First-principles data

The reaction Si-CH3 + CH3OH → Si-OCH3 + CH4 of one molecule with one Si-CH3 bond in porous organosilicate glass (SiCOH) with two methyl groups to three Si (modelled as Si27C18O45H54) (lowest found in a search over such bonds) was studied in r²SCAN+rVV10 (remark: barely checked against measurements; the glass is a bond-switching model; probably about 0.2 eV too low, to judge by coupled cluster on molecules), where its energy of the activated complex relative to the free gas and the bare glass equals 1.47 eV.
The reaction Si-O + NH3 → Si-NH2 + H-O of one molecule with one Si-O bond in ZrSiO₄ in non-crystalline form (at one 1.67 Å bond of the attacked SiO4 unit, selected for low transition-state energy, the leaving O bound to 1 Si and 2 Zr at 98° and 105° from the bond) was studied in r²SCAN+rVV10 (remark: barely checked against measurements; a learned potential made the glass; other bonds change too; probably about 0.2 eV too low, to judge by coupled cluster on molecules; the search is unsure in glasses with a metal; a higher saddle may lie on the way), where its energy of the activated complex relative to the free gas and the bare glass equals 0.04 eV.
The reaction Ge-S + NH3 → Ge-NH2 + H-S of one molecule with one Ge-S bond in amorphous GeS2 (mean over 3 typical bonds) was studied in PBE0-D3(BJ) on r²SCAN+rVV10 geometries (remark: barely checked against measurements; a learned potential made the glass; probably about 0.2 eV too low, to judge by coupled cluster on molecules; at some sites a higher saddle may lie on the way), where its energy of the activated complex relative to the free gas and the bare glass equals 1.07 eV.
The reaction P=O + HCl → P(Cl)-OH of one molecule with one P=O bond in borophosphosilicate glass with three B and two P to 14 Si (modelled as Si28B6P4O75) (at one 1.45 Å bond picked as typical, with the attacked P bonded to O at 1.45, O at 1.57, O at 1.57 and O at 1.58 Å, and the double bond's O to 1 P) was studied in r²SCAN+rVV10 (remark: barely checked against measurements; the glass is a bond-switching model; probably about 0.2 eV too low, to judge by coupled cluster on molecules), where its energy of the activated complex relative to the free gas and the bare glass equals 0.90 eV and its energy barrier relative to the most stable pre-reaction complex at the bond equals 1.49 eV.
Within PBE0-D3(BJ) on r²SCAN+rVV10 geometries, the reaction Si-O + CH3OH → Si-OCH3 + H-O of one molecule with one Si-O bond in amorphous SiOCN with 11% H (modelled as Si40O40N18C10H14) (lowest found in a search over such bonds) (remark: barely checked against measurements; the glass is a bond-switching model; probably about 0.2 eV too low, to judge by coupled cluster on molecules) is found to have an energy of the activated complex relative to the free gas and the bare glass of 0.14 eV.
Within r²SCAN on r²SCAN+rVV10 geometries, the reaction Na-O + NH3 → Na-NH2 + H-O of one molecule with one Na-O bond in Na₂Si₂O₅ in non-crystalline form (lowest among the bonds of this kind examined) (remark: barely checked against measurements; a learned potential made the glass; probably about 0.2 eV too low, to judge by coupled cluster on molecules; the search is unsure in glasses with a metal; includes a lasting rearrangement of the glass) is found to have an energy of the activated complex relative to the free gas and the bare glass of 0.57 eV.
Within PBE0-D3(BJ) on r²SCAN+rVV10 geometries, the reaction Si-O + HCl → Si-Cl + H-O of one molecule with one Si-O bond in amorphous SiOₓ with x = 1.5 (modelled as Si44O66) (at one 1.66 Å bond picked for a low transition state, with the attacked Si bonded to 3 O and 1 Si, and the leaving O to 2 Si at an angle of 121° to the bond) (remark: barely checked against measurements; the glass is a bond-switching model; probably about 0.2 eV too low, to judge by coupled cluster on molecules; a higher saddle may lie on the way) is found to have an energy of the activated complex relative to the free gas and the bare glass of 0.41 eV and an energy barrier relative to the most stable pre-reaction complex at the bond of 0.48 eV.
The reaction Si-O + NH3 → Si-NH2 + H-O of one molecule with one Si-O bond in Zn₂SiO₄ in non-crystalline form (attack at Si with 4 O nearest neighbors, breaking a typical 1.63 Å bond to O, which has 1 Si and 2 Zn neighbors and bond angles of 124° and 129° with that bond) was studied in r²SCAN on r²SCAN+rVV10 geometries (remark: barely checked against measurements; a learned potential made the glass; other bonds change too; probably about 0.2 eV too low, to judge by coupled cluster on molecules; the search is unsure in glasses with a metal; the attacked bond doesn't fully break; counted from a lower form of the glass), where its energy of the activated complex relative to the free gas and the bare glass equals 2.19 eV.